DFT results

Rb₂PbTe₂ (Ibam, #72), +1.5% (001) biaxial strain by DFT-HSE06 -> a-axis length 8.608 Å, unit-cell edge length b 14.93 Å, cell length c 7.578 Å, mass density 4.320 g/cm^3, avg. NN distance r_NN 3.384 Å, minimum distance from Te to its nearest neighbors 3.158 Å
Cu3NbS3Se (R3m) by DFT-PBEsol -> electron effective mass 1.16 mₑ
ScTaPd₆ (Cmmm, #65) by DFT-PBEsol -> V/N 15 Å3/atom
Sr₂FeTaO₆ (P4/mmm, #123) by rev-vdW-DF2+U -> D(E) averaged from about 0.2 eV below to about 0.2 eV above E_F 0.033 states/eV per atom, near-E_F spin polarization -5.17 %, largest on-site spin moment 4.295 μ_B